[PBEsol on HSE06 geometries] α-aluminum(III) oxide, Zn atom occupying an Al lattice site complexed with a F atom occupying an O lattice site, charge state +1, total spin 1/2, approximate point group C1: combined contribution of all aluminum atoms to the net spin magnetisation = -0.01 electrons, combined contribution of all fluorine atoms to the net spin magnetisation = 0.00 electrons, combined contribution of all oxygen atoms to the net spin magnetisation = 0.95 electrons, combined contribution of all zinc atoms to the net spin magnetisation = 0.06 electrons
[r2SCAN on HSE06 geometries] aluminium nitride, Sc atom occupying an Al lattice site complexed with an O atom occupying a N lattice site, charge state 0, total spin 1/2, approximate point group C1: combined contribution of all aluminum atoms to the net spin magnetisation = 0.34 electrons, combined contribution of all nitrogen atoms to the net spin magnetisation = 0.23 electrons, combined contribution of all oxygen atoms to the net spin magnetisation = 0.07 electrons, combined contribution of all scandium atoms to the net spin magnetisation = 0.37 electrons
[DD-PBE0 on HSE06 geometries] h-boron nitride (P6_3/mmc, #194), C atom occupying a B lattice site complexed with an Al atom occupying a B lattice site, charge state 0, total spin S = 1/2, near-C1 symmetry, experimental lattice constants: combined contribution of all aluminum atoms to the net spin magnetisation = 0.02 electrons, combined contribution of all boron atoms to the net spin magnetisation = 0.28 electrons, combined contribution of all carbon atoms to the net spin magnetisation = 0.54 electrons, combined contribution of all nitrogen atoms to the net spin magnetisation = 0.16 electrons
[r2SCAN on HSE06 geometries] ordered Hf0.5Zr0.5O2 (Pc, #7), F atom occupying an O lattice site complexed with an Al atom occupying a Zr lattice site, polar o-phase, (001) planes stacked Hf/Zr/Hf/Zr, q = -1, spin state S = 1/2, O site with a first shell of 1 Hf + 2 Zr at d_avg = 2.11 Å, local symmetry ~C1: combined contribution of all aluminum atoms to the net spin magnetisation = 0.00 electrons, combined contribution of all fluorine atoms to the net spin magnetisation = 0.05 electrons, combined contribution of all hafnium atoms to the net spin magnetisation = 0.17 electrons, combined contribution of all oxygen atoms to the net spin magnetisation = 0.27 electrons, combined contribution of all zirconium atoms to the net spin magnetisation = 0.51 electrons